Computed values

InPd3Sr3 (Cmcm)
functional: DFT (r2SCAN)
shear modulus: 19.5 GPa
modulus of elasticity: 51.7 GPa
Poisson's coefficient ν: 0.32
crystal density: 6.25 g cm⁻³
bulk modulus of elasticity: 48.2 GPa
universal anisotropy: 0.19

SeTa2 (P4/nmm)
functional: r²SCAN+rVV10
shear modulus: 48.0 GPa
modulus of elasticity: 122 GPa
Poisson's coefficient ν: 0.27
crystal density: 12.9 g cm⁻³
bulk modulus of elasticity: 66.7 GPa
universal anisotropy: 2.6